{"compound": "Co6Zn3Si2Ge", "space_group": "Cmmm", "method": "PBEsol", "remark": "doubtful: it relaxed to a cell whose proportions differ from the given one's by over 8%", "mean density of states in a window of roughly ±0.4 eV centred on EF [states/eV per atom]": 0.549, "Voigt–Reuss–Hill shear modulus [GPa]": 70.27, "E_VRH [GPa]": 188.9, "ω_max(Γ) of the simulation cell [1/cm]": 382.4, "energy relative to the composition-weighted average of Co2ZnSi and Co2ZnGe in their P4/mmm forms [meV/atom]": 10.27, "Poisson's ratio (Voigt–Reuss–Hill average)": 0.344}
{"compound": "VMoP2", "space_group": "Pmc21", "system": "2 + 2 superlattice", "method": "HSE06", "mean density of states in a window of roughly ±0.4 eV centred on EF [states/eV per atom]": 0.417}
{"compound": "InLuZn", "space_group": "P-62m", "method": "SevenNet-l3i5 (machine-learned potential)", "average volume per atom [A^3/atom]": 21.7}
{"compound": "MnCr2Se4", "space_group": "P-1", "system": "biaxially strained by -3% in the (001) plane", "method": "LDA", "total magnetic moment per atom [μB per atom]": 0.00}
{"compound": "ordered GaP0.75As0.25", "space_group": "P3m1", "method": "r2SCAN", "lowest zone-center optical phonon frequency (negative if imaginary) [1/cm]": 59.28, "orientationally averaged electronic relative permittivity εr,∞": 9.586, "directionally averaged long-wavelength refractive index": 3.096}
{"compound": "ordered CdSn0.5Si0.5Bi2", "space_group": "I-4", "method": "MS0", "mean density of states in a window of roughly ±0.4 eV centred on EF [states/eV per atom]": 0.143}
{"compound": "AlB2-type CrB2", "space_group": "P6/mmm", "system": "+0.75% shear strain between [1-100] and [11-20]", "method": "r2SCAN+SOC", "total magnetic moment per atom [μB per atom]": 0.67}
{"compound": "Au2Pd2SnSb", "space_group": "R3m", "method": "HSE06", "calculated band-gap energy [eV]": 0.00}